First-principles data

At the hybrid DFT (HSE06) level, V_O with added N near the a-Al2O3/a-In3GaZn2O8 interface (2.6 Å into the amorphous In3GaZn2O8 from interface 1) (remark: one site in one model; shallow levels aren't counted; the defect moves or rebonds away from this site; includes a wider rearrangement of the stack; a more oxidized form may be more stable) shows a stable charge with the Fermi level at the VBM of amorphous In3GaZn2O8 of 5 e.
According to DFT (r2SCAN), Cu substituting for In near the a-HfO2/a-In3GaZn2O8 interface (0.6 Å into the amorphous In3GaZn2O8 from interface 2, at a site bonded to 6 O) (remark: one site in one model; shallow levels aren't counted) has a stable charge with the Fermi level at the VBM of amorphous In3GaZn2O8 of 0.00 e and a stable charge with the Fermi level at the CBM of amorphous In3GaZn2O8 of -1 e.